Simulation summary

Within RPBE ΔSCF on r2SCAN+rVV10 geometries, a surface Ni atom (bonded to H and 4 Si, and to Si of the adsorbate; 0.2 Å above the adsorbate-free surface's top heavy atom; one of 2 alike) beside intact adsorbed Si2H6 on bare NiSi(010), in the setting Pnma, whose b is the shortest axis (coverage 0.89 per nm²) (remark: its lab check passed, but had no case like this; the thin slab distorts; the surface is metastable, as it has a lower form; at best metastable, as a reacted form is lower) is found to have a Ni 2p3/2 core-level shift with respect to the substrate line of -0.25 eV.